| Crystal | Symmetry | System | Functional | Remark | Result |
|---|---|---|---|---|---|
| caesium tellurite (Cs₂TeO₃) | P3, No. 143 | substitutional Ga impurity at the Te site (GaTe), 1 of 6 replaced | mTASK | - | calculated widest band gap in the vicinity of the Fermi level 4.821 eV; calculated electronic gap between occupied and empty levels 0.317 eV |
| SiSe | Cmc21 | sheet, 3 layers | vdW-DF-cx | - | ionisation energy 5.0 eV |
| GaPd₂Sr | R3̄m, No. 166 | - | r2SCAN+D3(BJ)-ATM | - | DOS near EF (about ±0.4 eV) 0.385 states/eV per atom |
| MoGe2 | P6222 | (0001) surface, 9.0 Å film | MS0 | doubtful: it includes the strain energy of another functional's geometry | surface energy σ 1.6 J/m² |